## Hf2N (Pnnm, #58)
r2SCAN results
resistivity at 300 K: 28 μΩ cm

## Mg3PCl3 (Pm, #6)
BEEF-vdW results
electron effective mass: 0.35 m_e